Simulation summary

Crystal & Case & Functional & Remark & Result \\
\hline
gas-phase dissociative electron attachment e⁻ + Zn(tBu) → Zn + tBu⁻ & - & r2SCAN-D4//ωB97X-D3(BJ) & not checked against measurements & 0 K thermochemical threshold energy 0.50 eV \\
gas-phase dissociative ionization e⁻ + Nb(NtBu)F2 → NbF2 + NtBu⁺ (rearranged) + 2 e⁻ & - & r2SCAN-D4//ωB97X-D3(BJ) & not checked against measurements & 0 K thermochemical threshold energy 11.01 eV \\
clean (110) facet of Mo & reaction [C6H5N]H* + TaCl5 → [C6H5N]TaCl4* + HCl at a full inhibitor layer of aniline (bound by aniline → C6H6N* + ½ H2; 2.6 per nm²), 1.54 nm² cell, gas at 10 Pa & transition-state theory on optB88-vdW//r2SCAN+rVV10 & not checked against measurements; with estimated vibrations & Arrhenius activation energy of the reaction from the adsorbed state at 400 °C 1.05 eV; decadic logarithm of the rate coefficient in s⁻¹ for reaction out of the adsorbed state at 400 °C 5.4; log10 of the rate constant of the reverse reaction in s⁻¹ at 400 °C 8.4; Arrhenius activation energy for product desorption into the gas phase at 400 °C 0.42 eV; lg(k_des/s⁻¹) for gaseous product desorption, T = 400 °C 12.1; log10 of the reactive sticking coefficient at 400 °C -5.6 \\
amorphous SiO2 with 4.1 Si-CH3 per nm² & band of the antisymmetric C-H stretch of CH3 bonded to Si (11 modes per cell), 1.5 nm² cell & r2SCAN+rVV10 & such values missed their lab check in r2SCAN+rVV10; one small patch, and a learned potential made the glass & position of the band's lowest-lying mode in the harmonic approximation 3103 cm^-1; harmonic frequency ω of the band's highest-frequency mode 3180 cm^-1; harmonic infrared absorption frequency for surface-normal polarisation 3124 cm^-1; harmonic wavenumber for an electric field parallel to the surface 3136 cm^-1 \\
gas-phase reaction TaCl3(OH)2 → TaCl3(OH) + OH & - & a collision-limit estimate on PBE0-D3(BJ) & not checked against measurements & maximum possible log10 k∞ at 200 °C, k∞ in s⁻¹ -28.3; maximum possible log10 k∞ at 300 °C, k∞ in s⁻¹ -20.2; maximum possible log10 k∞ at 400 °C, k∞ in s⁻¹ -14.5 \\
a-InZnO (In:Zn = 1:2) & H on metal at an O vacancy holding one H (charge -1; with two electrons trapped on metals) & LAK on r2SCAN geometries & such values missed their lab check, which had only other elements; a learned potential made the glass; most sites may ionize in a larger cell; most sites are probably less stable than at charge +1 & site-averaged ²H NMR quadrupolar coupling magnitude C_Q (4 sites) 0.050 MHz; smallest absolute ²H quadrupole coupling constant C_Q among 4 sites 0.038 MHz; maximum magnitude of the ²H quadrupolar coupling constant C_Q over 4 sites 0.062 MHz; standard deviation (1σ) of the magnitude of the ²H quadrupolar coupling constant C_Q over 4 sites 0.012 MHz \\
gas-phase ion-pair formation e⁻ + GaH2(NHMe) → GaH(NHMe)⁺ + H⁻ + e⁻ & - & PBE0-D3(BJ)//ωB97X-D3(BJ) & not checked against measurements & 0 K thermochemical threshold energy 9.44 eV \\
amorphous Si3N4 with 4.3×10¹⁴ cm⁻² NH2 and 4.3×10¹⁴ cm⁻² NH & reaction [C6H4N3]* + Ru(tmm)(CO)3 → [C6H4N3]Ru(tmm)(CO)2* + CO (Ru(tmm)(CO)3 = tricarbonyl(trimethylenemethane)ruthenium) at a full inhibitor layer of benzotriazole (bound by benzotriazole + NH2* → C6H4N3* + NH3; 3.4 per nm²), 1.16 nm² cell, gas at 10 Pa & transition-state theory on r2SCAN+rVV10 & not checked against measurements; from a constrained structure, not a true saddle; its edge-sharing tetrahedra may be unusually reactive; one patch of a glass that a learned potential made; the slab has a lower form; with estimated vibrations & log₁₀ of the Arrhenius prefactor for the surface reaction starting from the adsorbed state, in s⁻¹, at 250 °C 13.5; decadic logarithm of the rate coefficient in s⁻¹ for reaction out of the adsorbed state at 250 °C -25.0 \\
fluorinated monoclinic HfO2(-111), with 18.3 F per nm² & ligand transfer F* + Hhfac → hfac* + HF, which hands hfac to a top Hf atom (originally bonded to 5 F and 3 O), 1.31 nm² cell & ωB97M-V//r2SCAN+rVV10 & not checked against measurements; the starting site has a lower form; the surface is metastable, as it has a lower form & binding energy of the reactant on the surface before reaction (negative if bound) -0.89 eV; reaction energy ΔE = E(separated products) − E(separated reactants) -0.29 eV; E(adsorbed products) − E(separated reactants) -0.27 eV \\
4H-polytype SiC(11-20) covered by H & neutral P atom on Si's site, 1.07 nm² cell & r2SCAN+rVV10 & - & Bader charge of the P atom (in the top atomic layer) 2.55 e; Bader charge of the P atom (in the second atomic layer) 2.49 e; Bader charge of the P atom (in the third atomic layer) 2.52 e; Bader charge of the P atom (in the fourth atomic layer) 2.52 e; Bader charge of the P atom (in the fifth atomic layer) 2.49 e; Bader charge of the P atom (in the top atomic layer, without that site's H) 1.38 e \\
the aqueous oxidation of the Ge-H bond of Ge(SiH3)2F-H (a cluster model of SiGe) by peracetic acid & 3 further explicit waters, etchant at 1 mol/L, multistep oxidation & ωB97M-V/SMD//B3LYP-D4 & this method missed its lab check; no saddle was found, so a constrained structure stands in for it & activation free energy from the separated reactants to the first transition state (Ge–O bond formation) at 25 °C 24.9 kJ mol⁻¹ \\
gas-phase reaction SiH3(OMe) → SiH2 + MeOH & - & ωB97M-V//PBE0-D3(BJ) & not checked against measurements & one-step enthalpy of the transition state relative to the reactants at 298 K 315.5 kJ mol⁻¹; Δ‡G (one step, 298 K, 1 bar) 315 kJ mol⁻¹; Δ‡G (one step, 500 K, 1 bar) 314 kJ mol⁻¹; Δ‡G (one step, 700 K, 1 bar) 312 kJ mol⁻¹ \\
Sc at the (11-21)[1-100] symmetric tilt grain boundary in hcp Ru & one solute atom per 0.84 nm² & r²SCAN & this method missed its lab check & energy change on moving the solute from a substitutional site in bulk Ru to the most stable segregation site -0.58 eV \\
wurtzite AlN co-doped with Ca (16.7% of cation sites) and Ti (16.7% of cation sites) & (0001) film at 0% biaxial strain, one quasi-random Al32Ca8Ti8N48 cell & r2SCAN+rVV10 & - & mean Al charge state from Bader partitioning, positive for electron loss 2.49 e; mean Ca charge state from Bader partitioning, positive for electron loss 1.43 e; mean Ti charge state from Bader partitioning, positive for electron loss 2.02 e; mean N charge state from Bader partitioning, positive for electron loss -2.23 e \\
InGaZnO4 in the amorphous state & Ga atom (with a share of the trapped electrons; neighbours O at 1.85, 1.86 and 1.93 Å; nearest metal In at 2.73 Å; 1.71 Å from the defect) at an O vacancy (charge 0; the missing O was bonded to 2 In and 1 Ga; nearest metals In at 1.4 Å, Ga at 1.7 Å, In at 2.2 Å, Ga at 3.7 Å and Ga at 3.7 Å) & LAK on r2SCAN geometries & such values missed their lab check; a learned potential made the glass; the sign means little, as η is near 1 & ⁷¹Ga quadrupole coupling C_Q (eQV_zz/h) -9.3 MHz; electric field gradient asymmetry parameter 1 \\
amorphous oxide with a metal composition of In:Ga:Zn = 2:1:1 & H atom (of a hydroxyl; nearest O at 1.016 and 1.55 Å; its O has Ga at 1.98 Å (which has 4 O), Zn at 2.26 Å (5 O), In at 2.28 Å (6 O)) at interstitial H (charge +1; as a hydroxyl; nearest metals Ga at 2.3 Å, Zn at 2.5 Å, In at 2.7 Å, Ga at 2.7 Å and Zn at 2.8 Å) & LAK on r2SCAN geometries & such values missed their lab check, which had only other elements; a learned potential made the glass & C_Q(²H) 0.153 MHz; electric field gradient asymmetry parameter 0.11 \\